First-principles data

At the r2SCAN-L level, Ca2CdTeO6 (R3, no. 146) shows an E_f of -2.1 eV/atom.